compound  symmetry  system  functional  remark  surface energy [J/m2]
HfPbPt(010)  Cmcm  -  r2SCAN+rVV10  -  0.3
CeInNi₄(100)  F4̄3m  -  DFT-r2SCAN  -  1.4
MgS₂Tl₂(130)  Ibam  -  r2SCAN+rVV10  -  0.4
BaGeHIn(011̄1)  P3m1  -  r2SCAN+rVV10  may be polar  0.9
Cr₂N (chromium heminitride)  P3̄1m  (112̄1) face  DFT-r2SCAN  -  1.7
Pb5Bi3Te10  P-3m1  (0001) surface  DFT-r2SCAN  -  0.1
CsO₃Pa(210)  Cmmm  -  r2SCAN+rVV10  -  0.8
DyPPt(101̄1)  P6̄m2  -  DFT-r2SCAN  -  1.2